First-principles data

Si vacancy with added 4 H near the interface of SiO2 on 4H-SiC(11-20), distance 2.3 Å from interface 1 into 4H-SiC
functional: r²SCAN
remark: one site in one model; shallow levels aren't counted
stable charge state q for all Fermi levels in the 4H-SiC gap: 0.00 e